Crystal; Space group; Functional; Result
Lu1 O13 Pb4 Sb3; R3m, rhombohedral; r2SCAN; "mean Bader basin volume V_Bader of Pb 21.9 Å³; mean Bader basin volume V_Bader of Lu 11.7 Å³; mean Bader basin volume V_Bader of Sb 9.0 Å³; mean Bader basin volume V_Bader of O 13.7 Å³"
K2UPuSe4; P2/m; r2SCAN+rVV10; "avg. Bader charge (K) 0.80 e; avg. Bader charge (U) 1.87 e; avg. Bader charge (Pu) 1.69 e; avg. Bader charge (Se) -1.29 e"